Simulation summary

formula; space group; case; theory; result
Pt2CoAl4 intermetallic; P4/mmm; -; MS1; "density of states within about 0.2 eV of the Fermi level 0.261 states/eV per atom; spin polarisation near the Fermi level 21.00 %; largest spin moment on one atom 1.458 μB"
wurtzite-derived Mg2PN3; -; (100) in-plane biaxial strain of -2.4%; SCAN; mean electron mass 0.42 m_e
magnesium lanthanum bismuth oxide (Mg2LaBiO6); R3; -; r²SCAN; computed band gap 1.82 eV
Ba6AlPbSb; P-6; -; PET-OMat-S (machine-learned potential); "elastic constant C44 13.49 GPa; Poisson's ratio (Hill average) 0.280; longitudinal speed of sound in a polycrystal 2.671 km/s; transverse speed of sound in a polycrystal 1.477 km/s; elastic Debye temperature 137.8 K"
ScV2 intermetallic; P6/mmm; (0001) in-plane biaxial strain of +1%; GW (G₀W₀@PBEsol); computed band gap 0.00 eV
Hf2Ga3; Cmcm; -; r²SCAN; density of states within about 0.2 eV of the Fermi level 0.373 states/eV per atom
bismuth titanium oxide (BiTiO3); P63/mmc; constrained to the GdTiO3 lattice; GGA-PBEsol; "reflectance at 589 nm 10.21 %; refractive index at 589 nm 1.334; extinction coefficient at 589 nm 0.704; refractive index at 193 nm 2.114; extinction coefficient at 193 nm 1.716"
NaCrHfTe4; Cm; spins ferromagnetic; r2SCAN+rVV10; largest spin moment on one atom 3.292 μB